Calculated properties

Within scalar-relativistic MP2, an isolated pair of neutral Ne and Si atoms (lowest electronic state found, classical scattering by the repulsive part of the potential, by centre-of-mass energy) (remark: not checked against measurements) is found to have a σm at 100 eV of 2.20 Å², a σm at 300 eV of 1.27 Å², a σm at 1000 eV of 0.519 Å² and a σm at 3000 eV of 0.207 Å².

the La–W pair (neutral atoms, isolated) (lowest-energy state found, zero impact parameter, as a function of c.m. collision energy) was studied in scalar-relativistic LDA (remark: not checked against measurements), where its minimum internuclear distance at a collision energy of 300 eV equals 1.000 Å, its minimum internuclear distance at a collision energy of 1000 eV equals 0.756 Å and its minimum internuclear distance at a collision energy of 3000 eV equals 0.559 Å.

Within LAK on r2SCAN geometries, an O atom (bonded to 2 In and 1 Ga; 2.79 Å from the defect) at interstitial H (charge +1; as a hydroxyl; nearest metals Ga at 2.4 Å, Ga at 2.6 Å, Zn at 2.7 Å, Zn at 2.9 Å and In at 3.2 Å) in amorphous InGaZnO4 of low density (4.75 g/cm³) (remark: such values missed their lab check; a learned potential made the glass) is found to have a ¹⁷O quadrupolar coupling constant C_Q of 4.60 MHz.

O on N's site in a stack of monoclinic HfO2(001) between TiN(111) electrodes (0.8 Å from the electrode's outer plane at interface 1, at a site bonded to 6 Ti, 6.3×10¹³ per cm²) was studied in LAK (remark: one site in one model; the defect moves or rebonds away from this site; not checked against measurements), where its defect formation energy, EF set by the metal electrode, μ from the total energies of the O2 and N2 molecules equals -1.38 eV.

the gas-phase dissociative ionization e⁻ + Hf(SiH3)(OMe)3 → Hf(OMe)3⁺ + SiH3 + 2 e⁻ was studied in r2SCAN-D4//ωB97X-D3(BJ) (remark: not checked against measurements), where its thermodynamic energy threshold E_thr at 0 K equals 8.72 eV.

cyclo-[C(C(CH2)2)CCHC(CH3)CHCH] on Ru(10-15) was studied in optB88-vdW//rev-vdW-DF2 (remark: the same calculation in rev-vdW-DF2 missed its lab check), where its reaction energy of formation from gaseous CH4 and gaseous H2 equals 7.00 eV.

Within r2SCAN+rVV10, Sc-doped rocksalt AlN with 16.7% of the cation sites substituted (zero stress, one Al40Sc8N48 special quasirandom structure (SQS)) is found to have an ECN of Al of 5.9, a mean Al bond length of 2.043 Å, an ECN of Sc of 5.9, a mean Sc bond length of 2.139 Å, an ECN of N of 5.9 and a mean N bond length of 2.056 Å.

Within DFT-LDA, anatase TiO2 co-doped with 1 Bi on Ti and 1 F on O sites per 8 formula units (lowest in energy of the configurations sampled, Cm structure relaxed to zero stress, undistorted anatase axes a ≤ b) (remark: not checked against measurements; functionals give different space groups; includes local shifts around the defects) is found to have an avg. Ti polar shift ∥ a of 0.023 Å, a site-averaged Ti polar displacement δb of 0.000 Å and an average polar displacement of Ti along c of 0.067 Å.

polar orthorhombic (Pca21) HfO2 with Ba on 6.25% of the cation sites and Mo on 6.25% of the cation sites (zero stress, one Hf28Ba2Mo2O64 special quasirandom structure (SQS)) was studied in r2SCAN+rVV10, where its ECN of O equals 3.1 and its mean O bond length equals 2.111 Å.

Within ωB97M-V without VV10//ωB97X-D3(BJ), gaseous Ir(CO)3 (name: tricarbonyliridium) is found to have an electric dipole moment of 0.40 D.

The reaction O-H* + MoCl5 → O-MoCl4* + HCl at a full inhibitor layer of (dimethylamino)trimethylsilane (bound by SiMe3(NMe2) + H* → SiC3H9* + C2H7N; 2.5 per nm²), less one molecule per cell, on OH-terminated amorphous HfO2 (6.7 OH nm⁻²) (simulation cell cross-section 1.19 nm²) was studied in rev-vdW-DF2//r2SCAN+rVV10 (remark: not checked against measurements; from a constrained structure, not a true saddle; one patch of a glass that a learned potential made; the true top may be higher), where its ETS − E(separated reactants) equals -0.02 eV, its transition-state energy relative to the adsorbed state equals 1.80 eV and its shift of the transition-state energy by the inhibitor, inhibited less uninhibited surface, each at its best site equals 1.61 eV.

Within a mean-field microkinetic model on RPBE//rev-vdW-DF2 (worse than guessing on published processes), the Mo(CH2CHCHCH2)3/H2O2 thermal ALD process for Mo on Mo(110) (doses: 10 Pa for 2 s then 100 Pa for 10 s, with 5 s purges) (remark: this model missed its lab check; depends on steps whose barriers are unknown; the precursor already loosens a ligand as it lands; the model has no sink for the precursor's carbon, so any that stays limits growth; saturation is unsure, as dense layers rebuild the surface) is found to have a minimum temperature of the ALD window, scanned from 50 to 400 °C of 350 °C.

the reaction AlH2(Me-amd)* → AlH2* + Me-amd* on Al-terminated θ-CuAl2(001) (Me-amd: N,N'-dimethylacetamidinate) was studied in r2SCAN+rVV10//rev-vdW-DF2 (remark: the same calculation in rev-vdW-DF2 missed its lab check; DFT didn't follow the whole path), where its transition-state energy relative to the adsorbed reactant equals 1.03 eV and its transition-state energy relative to the gas-phase reactant equals -1.55 eV.

Within scalar-relativistic ωB97M-V, the Mn–La pair (neutral atoms, isolated) (for the lowest-energy unrestricted determinant found) (remark: unlike r2SCAN's) is found to have a net unpaired electron count at an internuclear distance of 0.4 Å of 2.

Within PW6B95-D3(BJ)//ωB97X-D3(BJ), the reactant complex of the gas-phase insertion Ni(tmeda)Cl2 + SiH2 → Ni(SiH2Cl)(tmeda)Cl (triplet; tmeda: tetramethylethylenediamine) (remark: not checked against measurements) is found to have an enthalpy change from the free reactants at 298 K of -128.1 kJ mol⁻¹.

The reaction MoF6 → MoF5* + F* at a full inhibitor layer of trimethoxy(propyl)silane (bound by Si(nPr)(OMe)3 + H* → SiC5H13O2* + CH4O; 2.8 per nm²) on OH-terminated amorphous SiO2 (4.1 OH nm⁻²) (simulation cell cross-section 1.45 nm²) was studied in HSE06-D3(BJ)//r2SCAN+rVV10 (remark: not checked against measurements; an inhibitor lifts off the surface, over an unknown barrier; an unconfirmed saddle; includes a rearrangement of the surface; one patch of a glass that a learned potential made; the slab has a lower form), where its ETS − E(separated reactants) equals 1.30 eV and its transition-state energy relative to the adsorbed state equals 1.58 eV.